First-principles data

interstitial O near the interface of HfO2 on Si(001), 8.0 Å into the Si from interface 2, the lower (001) face of Si against HfO2, bonded to 2 Si at charge 0 by HISS (remark: one site in one model; shallow levels aren't counted) => q for all E_F within the Si band gap 0.00 e
RuH(PF₃) adsorbed on RuAl(110) exposing both Al and Ru atoms by rev-vdW-DF2 (remark: this method missed its lab check; a ligand is bound by another atom than usual) => ΔE_form (ref. Ru(s), HF(g), PH₃(g), H₂(g)) -2.28 eV
Ru(PhEt)(chd) adsorbed on Ru(0001) precovered with 7.5 CO per nm², 1.59 nm² cell, PhEt: ethylbenzene, chd: 1,3-cyclohexadiene by RPBE//rev-vdW-DF2 (remark: the same calculation in rev-vdW-DF2 missed its lab check on clean surfaces) => E_ads (negative if bound) 1.87 eV, coverage-induced change in adsorption energy from the clean surface (positive if weaker) 1.48 eV
the reaction TiBr4* + SiCl3* → TiBr3* + SiBrCl3* on Si-terminated TiSi(210) (axes b < c < a) by harmonic transition-state theory on RPBE//rev-vdW-DF2 (remark: only an estimate, as no saddle converged) => log10 k_fwd (s⁻¹ per site, unit coverages) at 200 °C -1.3, log10 k_fwd (s⁻¹ per site, unit coverages) at 300 °C 1.1, log10 k_fwd (s⁻¹ per site, unit coverages) at 400 °C 2.7, log10 of the reverse rate constant in s⁻¹ at 300 °C, per site at unit coverages 6.9
In₂O₃ with an amorphous structure, In atom (bonded to 6 O at 2.02 to 2.49 Å), defect-free quenched configuration #6 by HSE06 on r²SCAN geometries (remark: such values missed their lab check, which had only other elements; a learned potential made the glass) => ¹¹⁵In C_Q -322 MHz
the aqueous cleavage of the Si-Ge bond of Si(OH)2F-GeH3 (a cluster model of SiGe) by water, 3 further explicit waters, in pure water, associative path by ωB97M-V/SMD//B3LYP-D4 (remark: this method missed its lab check; the change with temperature is unreliable; ωB97M-V's barriers for Ge and SiGe are far above those from measured etch rates) => Gibbs free energy barrier at 80 °C (largest rise from the reactants or any preceding minimum) 80.6 kJ mol⁻¹, log10 of the pseudo-first-order Eyring rate constant per bond in s⁻¹ at 80 °C in pure water 0.9, Gibbs free energy barrier at 160 °C (largest rise from the reactants or any preceding minimum) 94.9 kJ mol⁻¹, log10 of the pseudo-first-order Eyring rate constant per bond in s⁻¹ at 160 °C in pure water 1.5
gallium phosphide, substitutional silicon on the gallium site adjacent to substitutional nitrogen on the phosphorus site, q = -1, point group Cs by HSE06 at r²SCAN's lattice => length of the N–Si bond at the defect center in a supercell of 64 lattice sites with single-k-point sampling 1.725 Å
iridium monosilicide [Pnma, No. 62], MnP-type phase, cell edges b < a < c, stretched along [100] with zero transverse and shear stresses by r2SCAN => true stress at 1% elongation 3.84 GPa, true stress at 2.5% elongation 9.18 GPa, true stress at 3.8% elongation 13.1 GPa, true stress at 4.4% elongation 15.0 GPa, true stress at 5% elongation 16.7 GPa, true stress at 5.6% elongation 18.1 GPa
single Hf adatom on the Cu(110) surface by r²SCAN+rVV10 (remark: this method missed its lab check on metal adatoms; the adatom is metastable, as it's lower once it enters or rearranges the surface; the adatom is partly embedded, or the surface buckles under it) => adatom binding energy relative to the free atom (negative = bound) -5.485 eV
the gas-phase protolysis Sn(CH3)F3 + HF → SnF4 + CH4 by PBE0-D3(BJ)//ωB97X-D3(BJ) (remark: the same calculation in ωB97M-V missed its lab check on activation energies) => enthalpy of activation at 298 K (singlet pathway, from separated reactants) 112.4 kJ mol⁻¹
4H-SiC [P63mc], Mg on Si's site next to Si on C's site, on the quasi-cubic site of C and the quasi-cubic site of Si, net spin 1 μB at charge +1 and 0 μB at charge 0, in a metastable form at charge +1 by DD-r²SCAN (remark: one charge is never the lowest (negative U); such values missed their lab check) => relaxation energy in charge state +1, from the equilibrium geometry of charge state 0 0.23 eV, HR factor, q = +1, starting at the q = 0 geometry 4.1, effective vibrational quantum ħΩ at charge +1 along the generalized coordinate Q between charge states +1 and 0 42 meV, relaxation energy in charge state 0, from the equilibrium geometry of charge state +1 0.25 eV, HR factor, q = 0, starting at the q = +1 geometry 4.4, effective vibrational quantum ħΩ at charge 0 along the generalized coordinate Q between charge states +1 and 0 44 meV
zinc-blende ZnS [F-43m], Ag on Zn's site, in its lowest form at each charge by HSE06 (remark: not checked against measurements) => lowest eigenvalue of the elastic dipole tensor in charge state 0 (positive for lattice expansion) 0.5 eV, intermediate principal elastic dipole component, charge 0 (sign convention: positive = expansive) 4.2 eV, elastic dipole tensor, max. principal value (q = 0, > 0 for expansion) 4.2 eV
interstitial hydrogen in amorphous indium tin zinc oxide (In:Sn:Zn = 3:1:2), structure 5, 145 atoms per cell by r²SCAN + transition-state theory (remark: a learned potential made the glass; the activation energy is too high, to judge by measurements on In-Ga-Zn oxides) => E_a from an Arrhenius fit of the defect diffusivity over 100–400 °C, charge state +1 1.13 eV, log₁₀(D₀ / cm² s⁻¹) for charge state +1, 100–400 °C -3.0
F diffusion toward the bulk at the Ni-terminated (100) face of δ-phase Ni₂Si, lattice setting b < a < c, most weakly held atom of the F overlayer at 5.7 × 10¹⁴ atoms/cm² (3 per cell), the remaining atoms left on the surface, initial state the most stable surface site, final state the most stable site at depth ≤ 2.15 Å by BEEF-vdW + harmonic transition-state theory on rescaled rev-vdW-DF2 geometries and vibrations (remark: not checked against measurements; the saddle leads to a state with another adatom moved) => lg(k/s⁻¹) at 200 °C -21.0, lg(k/s⁻¹) at 300 °C -15.1, lg(k/s⁻¹) at 400 °C -11.1
gas-phase abstraction Ti(CH3CH(CH3)O)4 + CH3 → Ti(CH3CH(CH2)O)(CH3CH(CH3)O)3 + CH4 by ωB97X-D3(BJ) => Δ_rS(298 K, 1 bar) -0.4 J/(mol K), ZPE contribution to the enthalpy of reaction 0.8 kJ mol⁻¹
Ge(100)-(2×1), with one H on each dimer atom, etch step (*Ge)2(*GeH)GeH + H2O(g) + H2O(g) → (*Ge)2GeH(OH) + *GeH2 + H2O(g) (H2O breaking the Ge-Ge dimer bond, with a second H2O as the proton's relay), 1.28 nm² cell by transition-state theory on HSE06-D3(BJ)//r²SCAN+rVV10 with a ωB97M-V cluster correction (remark: r2SCAN+rVV10 missed its lab check on barriers) => base-10 logarithm of the first-order rate constant in s⁻¹ for reaction of the adsorbed reactant at 25 °C -12.1, base-10 logarithm of the first-order rate constant in s⁻¹ for reaction of the adsorbed reactant at 250 °C -2.3, base-10 logarithm of the first-order rate constant in s⁻¹ for reaction of the adsorbed reactant at 600 °C 2.9
amorphous In-Ga oxide (In:Ga = 1:1), Ga atom (bonded to 4 O at 1.84 to 1.92 Å), defect-free, quenched sample 6 by r2SCAN (remark: such values missed their lab check; a learned potential made the glass) => quadrupole interaction constant C_Q of the ⁷¹Ga nucleus -13.4 MHz, asymmetry η_Q of the quadrupole coupling tensor 0.82
Si dangling bond (backed by two Si and one Ge) with B in place of the Si near the interface of SiO2 on Si0.5Ge0.5(001) strained to Si, distance from interface 2 into the Si₀.₅Ge₀.₅: 0.8 Å by HSE06 (remark: one site in one model; shallow levels aren't counted) => most stable defect charge state with the Fermi energy at the valence-band maximum of Si₀.₅Ge₀.₅ 0.00 e, q (E_F at Si₀.₅Ge₀.₅ CBM) -1 e
pre-reactive complex for gas-phase ligand exchange between ZrCl₄ and In(CH₃)₃ to form Zr(CH₃)Cl₃ and In(CH₃)₂Cl, singlet spin state by PBE0-D3(BJ)//ωB97X-D3(BJ) (remark: not checked against measurements) => ΔH_298 with respect to the isolated reactants -31.0 kJ mol⁻¹
V_Al near the Al₂O₃/Al₀.₂₅Ga₀.₇₅N(0001) interface, Al₀.₂₅Ga₀.₇₅N (000-1) N-face against Al₂O₃, interface 2, 4.1 Å into Al₀.₂₅Ga₀.₇₅N, site bonded to 4 N by HSE06 (remark: one site in one model; a metastable level; the defect moves or rebonds away from this site; this method missed its lab check) => (+3/+2) charge transition level above the VBM of Al₀.₂₅Ga₀.₇₅N 1.09 eV, depth of the (+3/+2) level below the Al₀.₂₅Ga₀.₇₅N conduction band minimum 2.62 eV, +3/+2 trap level above the valence band edge of amorphous Al₂O₃ 2.13 eV, thermodynamic transition level (+3/+2), energy below the conduction band minimum of amorphous Al₂O₃ 3.30 eV
gas-phase reaction between Ta(CH₃)₃Cl₂ and atomic O yielding Ta(CH₂)(CH₃)₂Cl₂ and OH by abstraction by CCSD(T)//ωB97X-D3(BJ) (remark: the same calculation in ωB97M-V missed its lab check on activation energies; the saddle lies below the separated products; its basis overbinds saddles with such heavy atoms, so the barrier is probably too low) => H(TS) − H(separated reactants) at 298 K on the triplet (S = 1) surface -137.4 kJ mol⁻¹
SiH₂Cl₂* → SiHCl₂* + H* on Cl-precovered, Si-terminated TaSi₂(10-12) (9.2 Cl/nm²), A = 1.53 nm² by r²SCAN+rVV10//rev-vdW-DF2 (remark: the same calculation in rev-vdW-DF2 missed its lab check on clean surfaces' barriers; the layer has a lower arrangement that the search missed; the barrier may be too high, as the path starts above the reactants' lowest state; the surface itself rearranges; counts from the reactant's rearranged layer; the top may be too high, as its layer is in a higher form than the reactant's; may include a further rebuilding of the surface; the layer is metastable; it binds differently on the clean surface) => change in apparent activation energy relative to the clean surface, both measured from the gas phase 3.00 eV
Pd-for-N substitution at one site 4.3 Å below the TiN(100) surface by BEEF-vdW on rescaled rev-vdW-DF2 geometries (remark: the same calculation in rev-vdW-DF2 missed its lab check on pure metals) => substitutional formation energy of Pd on the N site relative to bulk Pd and NH₃(g) − 3/2 H₂ 5.96 eV
α-cristobalite SiO₂(101) with a single-silanol density of 4.9 nm⁻², band of the Si-O stretch of OH bonded to Hf and Si (one mode per cell) at the reacting site after the step O-HfCl3* + H → O-HfCl2* + HCl (earlier: HfCl4 binds at O-H and loses Cl as HCl), simulation cell of 1.6 nm² by PBEsol (remark: the product may have lower forms) => average bond length for the stretching mode 1.690 Å
amorphous-phase La₂Si₂O₇, one Ne atom, at one cell's bottleneck, in a ring of 4 La and 4 O atoms, centred 1.61 Å from the nearest atom of the undisturbed glass, closest contact Ne to O 2.23 Å by r²SCAN on r²SCAN+rVV10 geometries (remark: not checked against measurements; a learned potential made the glass; bonds of the glass change) => E_a for permeation (highest transition state on the easiest route through the glass vs. the free gas) 1.50 eV, migration barrier from the lowest-energy site to the highest saddle point on the most favorable path through the glass 1.25 eV
α-tellurium dioxide [P4₁2₁2, No. 92], interstitial argon by DD-RSH-CAM (remark: this charge state isn't settled) => nearest-neighbour distance d_NN of Ar (neighbour: O), charge 0 2.58 Å
In-Zn-O in the amorphous phase (In:Zn at. ratio 1:5), H atom (neighbours Zn at 1.59 Å (which has 3 O), Zn at 1.89 Å (4 O); nearest O at 2.44 and 2.64 Å) at an O vacancy with one H 3.5 Å away (charge -1; as H on metal; the missing O was bonded to 1 In and 3 Zn; the metals nearest to the vacant site are In at 1.6 Å, Zn at 1.9 Å, Zn at 2.6 Å, Zn at 2.6 Å and Zn at 3.0 Å) by HSE06 on r²SCAN geometries (remark: such values missed their lab check, which had only other elements; a learned potential made the glass; metals trap two of the electrons, and in HSE06 such forms are almost never as stable as charge +1; includes a lasting rearrangement of the glass) => nuclear quadrupole coupling constant C_Q of ²H 0.084 MHz, asymmetry η_Q of the quadrupole coupling tensor 0.01
amorphous-phase Zn₂SiO₄, reaction Si-O + H2 → Si-H + H-O of one molecule with one Si-O bond, averaged over 3 representative bonds by r²SCAN on r²SCAN+rVV10 geometries (remark: the same calculation in r2SCAN+rVV10 missed its lab check on reaction energies; a learned potential made the glass; the search is unsure in glasses with a metal; reducing the cations instead may be far more favourable; many such bonds gave no path; at some sites the attacked bond doesn't fully break) => reaction energy ΔE referenced to the isolated molecule and the bare glass, negative if favorable 1.27 eV
Al₇BN₈ [Cm, No. 8], substitutional gold on the boron site, alloy with ordered site occupancies by r2SCAN (remark: this charge state isn't settled) => gold Bader net charge at a total defect charge of +1 0.71 e, gold Bader net charge at a total defect charge of 0 0.58 e
gaseous PhNO2, name: nitrobenzene by G0W0@ωB97X-D3(BJ)//ωB97X-D3(BJ) (remark: not checked against measurements) => binding energy of occupied level 21 counted down from the HOMO, degenerate levels counted once 37.6 eV
unsupported (100) nanosheet comprising 8 cationic layers of t-Hf₀.₅Zr₀.₅O₂ (P42/nmc), 3.6 x 3.6 x 5.2 Å reference cell for hkl, interleaved Hf and Zr planes, uncovered surfaces by HSE06 on r²SCAN+rVV10 geometries (remark: not checked against measurements; it may have no barrier to the lower form; only metastable) => surface energy per unit area (mean of both faces) 1.54 J/m^2, ΔE vs. bulk monoclinic (P21/c) 570.9 meV per cation
a free-standing (100) film of 6 cation layers cut from antipolar orthorhombic (Pbca) HfO2, indexed on a 10.0 × 5.2 × 5.0 Å cell, with 1 × (O replaced by NH) on each face per 26 Å² cell by r²SCAN+rVV10 (remark: not checked against measurements; the bare film is only metastable; sensitive to the arrangement of H) => IP − IP_bare (each from the bulk valence band edge and averaged over both faces) -0.86 eV